crystal	space group	case	method	remark	ionization energy [eV]
MgCd2SSe2	Cmc21	(010) surface, 3.6 Å film	DFT (PBEsol)	-	5.85
Pb₄SnS₅	I4/m	(110) surface plane, 13.1 Å thick layer	EV93	-	3.95
LiCdPSe₄	I4̄	(100) surface plane, 9.3 Å thick layer	r2SCAN+D3(BJ)	-	6.03
SrO	P6₃/mmc	(101̄1) surface plane, 6.0 Å thick layer	rMS-RPBEl	-	4.22
Ca₂PN₃	Cmce	(001) surface plane, 5.6 Å thick layer	DFT (r2SCAN)	-	4.19
Cd₂STe	Pmc2₁	(010) surface plane, 15.0 Å thick layer	DFT (r2SCAN)	-	5.45
Au₂BrI	-	freestanding sheet	DFT (LDA)	doubtful	4.91
ZnV₂O₆	Amm2	(110) surface plane, 7.4 Å thick layer	HISS	-	9.54
Sb₂SSe₂	R3̄m	freestanding sheet, N = 2 layers	r2SCAN+D4	-	5.37
Ge₂STe	-	freestanding sheet	DFT (LDA)	doubtful	4.48
RbHS	Cmcm	(100) surface plane, 7.3 Å thick layer	BLYP	-	4.01
CdZn₂Se₂Te	P3m1	(112̄0) surface plane, 8.4 Å thick layer	r2SCAN+rVV10	-	5.81